Calculated properties

TlAl(SO4)2 (space group P-3m1, trigonal); DFT (r2SCAN); electron effective mass: 0.80 m_e
C4H4ClN3 (space group P2_1/c, monoclinic); r2SCAN+rVV10; electron effective mass: 4.60 m_e
C7H8N6O2S (space group P-1); r2SCAN+rVV10; electron effective mass: 8.90 m_e
SrAg2SiS4 (space group I222, orthorhombic); DFT (r2SCAN); electron effective mass: 0.30 m_e
RbK3Au2Sb2 (space group Pm, monoclinic); r2SCAN+rVV10; electron effective mass: 0.36 m_e
Li2ScPuSe4 (space group P2/m, monoclinic); DFT (r2SCAN); electron effective mass: 15.00 m_e
AgIn2AsTe2 (space group I-4m2, tetragonal); r2SCAN+rVV10; electron effective mass: 0.04 m_e
PrZn2PN4 (space group I-42m); DFT (r2SCAN); electron effective mass: 0.32 m_e
LaBS3 (space group Pna21); DFT (r2SCAN); electron effective mass: 2.80 m_e
MgMnSe2 (space group P4/mmm, tetragonal); DFT (r2SCAN); electron effective mass: 0.38 m_e
FrK2Br3 (space group P-3m1, trigonal); r2SCAN+rVV10; electron effective mass: 0.40 m_e
GdPtF7 (space group P2_1/c, monoclinic); DFT (r2SCAN); electron effective mass: 7.40 m_e